First-principles data

| Crystal | System | Functional | Remark | Result |
|---|---|---|---|---|
| interstitial H near the interface of SiO2 on Si(001) under 1.5% biaxial tension | d = 8.2 Å into Si from interface 1, 2-fold Si coordination for q = +1, 1-fold for q = -1 | TASK | one site in one model; the same calculation in HSE06 missed its lab check | effective U for charge state 0 0.06 eV |
| dissociative attachment process e + PH2Cl → Cl⁻ + PH2 in the gas phase | - | CCSD(T)//ωB97X-D3(BJ) | not checked against measurements | minimum energy thermochemically required for the reaction at 0 K -0.28 eV |